Computed values

cubic CsBaYWO6 [F-43m, No. 216]
functional: r2SCAN
computed energy band gap: 2.95 eV

orthorhombic BaAu2SiTe4 [I222, No. 23]
functional: r²SCANh
computed energy band gap: 1.05 eV

orthorhombic WMn2B4 [Immm, No. 71]
functional: r2SCAN
computed energy band gap: 0.00 eV

BiScO4 [P2/c]
functional: DD-r²SCANH with spin-orbit coupling
computed energy band gap: 3.14 eV

tetragonal Ac2Hf2O5S2 [I4/mmm, No. 139]
functional: HSE06
computed energy band gap: 3.54 eV

tetragonal Ca4Pd [I4/mmm, No. 139]
functional: r2SCAN
computed energy band gap: 0.00 eV

rhombohedral AgNbO3 [R-3, No. 148]
functional: an optimally tuned hybrid with spin-orbit coupling
computed energy band gap: 5.17 eV
expt.: AgNbO3 (perovskite): band gap 2.7 eV (approximate value)

orthorhombic TmAcSc2O6 [Pmc21, No. 26]
functional: DD-RSH-CAM
remark: 4f levels left out
computed energy band gap: 7.34 eV

orthorhombic GdBiCr2O6 [Pmc21, No. 26]
functional: HSE06
computed energy band gap: 4.13 eV

NaBa3O2 [Pmmn]
functional: r2SCAN
computed energy band gap: 0.00 eV

hexagonal InC3Te [P-6m2, No. 187]
functional: rev-vdW-DF2
computed energy band gap: 0.06 eV

trigonal InAlTe2ICl [P3m1, No. 156]
functional: HSE06
computed energy band gap: 2.15 eV